ordered Ge$_{1.5}$Si$_{1.5}$N$_{4}$ in No. 5 by DFT-r2SCAN -> ρ 4.727 g/cm3, mean nearest-neighbor separation 1.760 Å, lattice parameter a 9.355 Å, lattice parameter b 6.633 Å, lattice constant c 6.572 Å, β angle of the conventional unit cell 134.5 °
NbSnSSe$_{3}$ in No. 156 by rev-vdW-DF2 -> ρ 5.874 g/cm3, mean nearest-neighbor separation 2.646 Å, lattice parameter a 3.573 Å, lattice constant c 12.29 Å, average nearest-neighbor distance at the 6-coordinate Sn site 2.681 Å